First-principles data

[GGA-PBEsol] In7AlPAs7 in Pmm2, neutral V_In defect (site 4 of 7), 32 atoms per supercell, pure elements as reference: formation energy = 3.50 eV
[HSE] Y3PdZn3Ge2 in P-62m (remark: doubtful: it includes the strain energy of another functional's geometry): formation energy = -0.86 eV/atom